crystal; case; functional; remark; result
Cl-covered Si₀.₅Ge₀.₅(100) surface (2×1, 1 Cl on each dimer atom); etch step Cl2(g) → Cl (held as an anion, near the surface but with no covalent bond to it) + Cl (on a further Ge and a further Si), with the surface's Ge-Si parted (the first reaction of Cl2 near the Si-Ge back bond of (*Ge)2(*GeCl)SiCl), near the site: one Ge that starts bonded to Si at 2.38, Ge at 2.44, Ge at 2.44 and Ge at 2.45 Å, 1.22 nm² cell; RPBE//r2SCAN+rVV10; "not checked against measurements; one random arrangement of the alloy"; "adsorption energy of the pre-reaction complex (negative if exothermic) 0.10 eV; E_rxn (product minus isolated reactants) 0.70 eV"
H interstitial near the o-Hf₀.₅Zr₀.₅O₂(100)/a-Al₂O₃ interface; 1.4 Å into the amorphous Al2O3 from interface 1, bonded to 1 O at charge +1, bonded to 1 Hf + 1 Zr at charge -1, Fermi level at the VBM of orthorhombic Hf0.5Zr0.5O2, against H2 molecules; HISS; "one site in one model; the H stays a proton, with its electrons on the stack's own atoms; not checked against measurements"; formation energy (q = 0) 1.64 eV
α-cristobalite SiO₂ cut along the (101) plane and hydroxylated to 4.9 Q³ Si–OH groups per nm²; etch step (*NH)SiF(CH3)2 + HCl(g) → *NH2 + SiClF(CH3)2(g) (HCl breaking the last Si-N back bond), 1.63 nm² cell; HSE06-D3(BJ)//r2SCAN+rVV10; "r2SCAN+rVV10 missed its lab check on barriers; a higher saddle may lie on the way; the saddle covers only a later part of the step; the saddle covers only part of the step"; E_a,rev (from adsorbed products) 0.68 eV
Si at the (21-31) twin boundary in hcp Ru; substituting for Ru, 1.07 solute atoms per nm²; LAK + Landauer transport; "the same calculation in r2SCAN missed its lab check on pure metals' clean boundaries; may not be converged"; "solute-induced increase in specific grain boundary resistance 0.075 fΩ m²; specific resistance (resistance × area) 0.853 fΩ m²; ⟨R⟩, average electron reflection probability 56.5 %; Landauer–Büttiker conductance per unit area 0.6618 ×10¹⁵ S/m²"
otherwise H-saturated Si(110) surface; band of the P-H stretch of PH2 bonded to Ge (2 modes per cell) at the reacting site after the step PH3(g) → PH2* + H* (at two bonded surface atoms (bare Ge and bare Ge)), 1.3 nm² cell; DFT-PBEsol; "not checked against measurements; the product may have lower forms; rough, from few k-points"; per-cell infrared absorption intensity summed over x and y in the surface plane 28 km/mol
h-BN-like layered hexagonal ZnS (layers held flat); stress-free; HSE06 on r2SCAN+rVV10 geometries; not checked against measurements; energy difference from the wurtzite phase, E − E_wurtzite 335.1 meV per formula unit
m-HfO₂; Lu(Hf), charge +1, spin 1, about C1 symmetry, nucleus: O with 3 Hf at 2.05 to 2.15 Å, 2.66 Å from the atom with the most spin; DFT-HSE06; "a lower, rearranged state exists; the sign means little, as η is near 1"; "nuclear quadrupole coupling constant of ¹⁷O -1.00 MHz; quadrupole asymmetry parameter 0.91"
bare MgO(100); C atom (bonded to 2 C and F, and to Mg of the surface) of intact adsorbed hexafluorobutadiene, coverage 0.71 per nm²; r2SCAN+rVV10; at best metastable, as a reacted form is lower; "smallest bonded C–C distance 1.43 Å; length of the longest carbon–carbon bond 1.46 Å; length of the C–F bond 1.52 Å; bond length between adsorbate C and surface Mg 2.45 Å; height h above the top non-H atom of the adsorbate-free slab 2.3 Å"